Simulation summary

When a bilayer of α-In2Se3-type Al2Te3 (fourfold side down) in AbBcA CbBaC stacking (sites lettered from the bottom, anions in capitals) is calculated with DFT (LDA) (remark: not checked against measurements; rough, as the gap is nearly or fully closed), the E − E(AbBcA BaAcB) is 0.24 meV per unit cell, the d_int (distance between the layers' facing atomic planes) is 3.295 angstrom, the potential step (top vacuum minus bottom vacuum) is -2048.1 mV, the rigid-layer shear mode frequency is 13.0 cm⁻¹ and the interlayer breathing mode of rigid layers is 21.6 cm⁻¹.